Calculated properties

- Si_C defect near the SiO2/4H-SiC(11-20) interface after nitridation of the SiO2, site coordinated to 4 Si in the 4H-SiC layer, at a distance of 6.8 Å from interface 2: hybrid DFT (HSE06) (remark: one site in one model; this method missed its lab check) vertical level above valence band of 4H-SiC (charge +1 to 0) 0.69 eV, relaxation energy after the vertical transition (charge +1 to 0) 0.39 eV, vertical level above valence band of 4H-SiC (charge 0 to +1) -0.03 eV, relaxation energy after the vertical transition (charge 0 to +1) 0.33 eV, mass-weighted displacement ΔQ between the charge states (+1/0) 1.1 amu^½ Å
- interstitial O near the interface of Al2O3 on 4H-SiC(0001), 5.0 Å into the 4H-SiC from interface 2, the C face, (000-1), of 4H-SiC against Al2O3, bonded to 1 C + 2 Si at charge +2, bonded to 3 Si at charge -2: hybrid DFT (HSE06) (remark: one site in one model; this method missed its lab check; includes rebonding) vertical level above valence band of 4H-SiC (charge +1 to 0) 2.02 eV, relaxation energy after the vertical transition (charge +1 to 0) 1.89 eV, mass-weighted displacement ΔQ between the charge states (+1/0) 3.8 amu^½ Å